DFT results

perovskite cesium calcium fluoride, +1.12% shear strain between [110] and [001] | PBE0@PBE | calculated band gap: 10.2 eV
WN2 [P63/mmc], -2.4% uniaxial strain along [0001] | PBE0@PBE | calculated band gap: 2.5 eV
aluminum phosphide [R-3m, rhombohedral], on the lattice of GaP | PBEsol | calculated band gap: 0.5 eV; vs measured: unstrained AlP (sphalerite, F-43m): band gap = 2.5 eV (298 K)
Li$_{3}$InAs$_{2}$Mo$_{2}$O$_{14}$ [P-1, triclinic] | r²SCAN0 | calculated band gap: 5.4 eV